First-principles data

Task: estimate the DFT-r2SCAN result for Y₄AlSe₂ (I4/mmm, tetragonal).
Answer: maximum atomic magnetic moment μ_max 0.21 μ_B, spontaneous magnetization 0.00 T, Fermi-level spin polarization magnitude 0.00 % and energy of the lowest non-ferromagnetic order relative to the ferromagnetic state -30 meV per magnetic atom

Q: What does r2SCAN+U give for ZnNiSi₂O₆ (C2/c, monoclinic)?
A: The maximum atomic magnetic moment μ_max is 1.72 μ_B, the spontaneous magnetization is 0.00 T and the energy of the lowest non-ferromagnetic order relative to the ferromagnetic state is -1 meV per magnetic atom.

Q: What does DFT-r2SCAN give for Sc₁₆Co₂₄NiIr₇ (C2/m, monoclinic)?
A: The maximum atomic magnetic moment μ_max is 1.64 μ_B, the spontaneous magnetization is 0.00 T, the Fermi-level spin polarization magnitude is 0.00 % and the energy of the lowest non-ferromagnetic order relative to the ferromagnetic state is -9 meV per magnetic atom.

Q: What does DFT-r2SCAN give for VMo₄Ge₃ (I4/mcm, tetragonal) (remark: the magnetic order is undecided)?
A: The maximum atomic magnetic moment μ_max is 0.37 μ_B, the spontaneous magnetization is 0.00 T, the Fermi-level spin polarization magnitude is 0.00 % and the energy of the lowest non-ferromagnetic order relative to the ferromagnetic state is 0.0 meV per magnetic atom.

Task: estimate the DFT-r2SCAN result for Sc8OsV7O32 (I-4).
Answer: maximum atomic magnetic moment μ_max 0.76 μ_B and spontaneous magnetization 0.07 T

Q: What does DFT-HSE06 give for KCa₇V₈O₁₆ (C2, monoclinic)?
A: The maximum atomic magnetic moment μ_max is 2.23 μ_B, the spontaneous magnetization is 0.16 T and the energy of the lowest non-ferromagnetic order relative to the ferromagnetic state is -115 meV per magnetic atom.

Task: estimate the DFT-r2SCAN result for inverse spinel triiron tetraoxide.
Answer: maximum atomic magnetic moment μ_max 3.62 μ_B, spontaneous magnetization 0.64 T, Fermi-level spin polarization magnitude 100 % and energy of the lowest non-ferromagnetic order relative to the ferromagnetic state -241 meV per magnetic atom
In the lab, it shows an ordered moment of 3.82 μB (for Fe, A site, polarized neutron diffraction) and a saturation magnetisation of 0.603 T (bulk value).

Q: What does r2SCAN+rVV10 give for Co₂VTe₂ (Pnma, orthorhombic) (remark: the magnetic order is undecided)?
A: The maximum atomic magnetic moment μ_max is 1.17 μ_B, the spontaneous magnetization is 0.00 T and the Fermi-level spin polarization magnitude is 0.00 %.

Q: What does r2SCAN+U+rVV10 give for Cs₆Mn₃Cl₁₄ (P3, trigonal) (remark: the magnetic order is undecided)?
A: The maximum atomic magnetic moment μ_max is 4.32 μ_B, the spontaneous magnetization is 0.19 T and the energy of the lowest non-ferromagnetic order relative to the ferromagnetic state is 0.0 meV per magnetic atom.

Task: estimate the r2SCAN+U result for nickel(II) metaborate (C2/c, monoclinic).
Answer: maximum atomic magnetic moment μ_max 1.71 μ_B, spontaneous magnetization 0.00 T and energy of the lowest non-ferromagnetic order relative to the ferromagnetic state -7 meV per magnetic atom

Task: estimate the r2SCANh result for Sr₈MnHf₇N₁₆ (C2/m, monoclinic).
Answer: maximum atomic magnetic moment μ_max 3.26 μ_B, spontaneous magnetization 0.00 T and energy of the lowest non-ferromagnetic order relative to the ferromagnetic state -4 meV per magnetic atom

Q: What does DFT-r2SCAN give for 6H-Ba₃YRu₂O₉?
A: The maximum atomic magnetic moment μ_max is 1.36 μ_B, the spontaneous magnetization is 0.00 T and the energy of the lowest non-ferromagnetic order relative to the ferromagnetic state is -19 meV per magnetic atom.

Q: What does r2SCAN0 give for NaSr₇Sn₈F₄₈ (Fm3̄m, cubic) (remark: the magnetic order is undecided)?
A: The maximum atomic magnetic moment μ_max is 0.12 μ_B and the spontaneous magnetization is 0.01 T.

Q: What does r2SCAN+rVV10 give for Tb₃InS (Pnma, orthorhombic) (remark: 4f moments left out)?
A: The maximum atomic magnetic moment μ_max is 0.08 μ_B, the spontaneous magnetization is 0.00 T, the Fermi-level spin polarization magnitude is 0.00 % and the energy of the lowest non-ferromagnetic order relative to the ferromagnetic state is -16 meV per magnetic atom.

Q: What does DFT-r2SCAN give for MnPtZn2 (Pmmn)?
A: The maximum atomic magnetic moment μ_max is 3.92 μ_B, the spontaneous magnetization is 0.00 T, the Fermi-level spin polarization magnitude is 0.00 % and the energy of the lowest non-ferromagnetic order relative to the ferromagnetic state is -27 meV per magnetic atom.

Q: What does DFT-r2SCAN give for RbGdPdO3 (C2/m) (remark: the magnetic order is undecided)?
A: The maximum atomic magnetic moment μ_max is 6.85 μ_B, the spontaneous magnetization is 0.85 T and the energy of the lowest non-ferromagnetic order relative to the ferromagnetic state is -2 meV per magnetic atom.